DFT results

HISS run on In2CuAu6(001) slab in No. 136, t_film = 6.0 Å (remark: doubtful) finished: density of states N(E) averaged over approximately EF ± 0.2 eV = 0.292 states/eV per atom
r²SCAN-L run on Ga2Pd4ScMg in No. 166, neutral antisite scandium on the palladium sublattice (next to 4 Ga, 3 Mg and 1 Sc), 32-atom cell, μi = μi(pure element) (remark: doubtful: it includes the strain energy of another functional's geometry) finished: formation energy = 1.04 eV
HISS run on La4Sb3O4 in C2 finished: density of states N(E) averaged over approximately EF ± 0.4 eV = 0.125 states/eV per atom
HSE06 run on MgBePb2P4 in I-4 finished: mass density = 5.114 g/cc, nearest-neighbor distance averaged over all atoms = 2.339 Å, lattice parameter a = 5.663 Å, unit-cell parameter c = 11.58 Å, average distance from Pb to its 4 nearest neighbors = 2.606 Å